Simulation summary

At the ωB97X-D3(BJ) level, the gas-phase insertion SiH2I2 + GeH2 → GeH3SiHI2 shows a Hirshfeld charge on Si in the product of 0.16 e and a Hirshfeld charge on Ge in the product of 0.18 e.

According to ωB97X-D3(BJ), vapor-phase GeH₂ insertion into a bond of SiCl₄ producing GeH₂ClSiCl₃ has a Hirshfeld charge on Si in the product of 0.26 e and a Hirshfeld charge on Ge in the product of 0.25 e.